First-principles data

Crystal & Method & Remark & Result \\
\hline
substitutional Hf on the B site (Hf_B) in freestanding monolayer h-BN & HSE06 & depends on the cell's size; not checked against measurements & E_form⁰ with respect to hcp Hf and α-B 4.08 eV \\
Te_S–V_S complex with both defects in the same S plane of free-standing monolayer 2H-MoS$_2$ & r²SCAN+rVV10 & not checked against measurements & formation enthalpy of the neutral defect relative to solid Te and α-S 4.05 eV \\